DFT results

crystal, space group, case, method, remark, result
TaWC2, "Pmm2, #25", -, DFT (PBE), -, density of states within about 0.4 eV of the Fermi level 0.556 states/eV per atom
ordered In0.5Ga0.5N, -, "slab model of the (11-20) surface, about 8 Å thick, orientation given in the ordered crystal's axes, with bismuth in place of the outermost indium", DFT-LDA, -, electron affinity 3.5 eV
MoNiAl4, "I4/mmm, #139", -, r2SCAN meta-GGA, doubtful, density of states within about 0.4 eV of the Fermi level 0.352 states/eV per atom
(010)-oriented ZrSiN2O surface, "Cc, #9", 8.6 Å thick film, HSE06 hybrid DFT, -, computed band gap 3.7 eV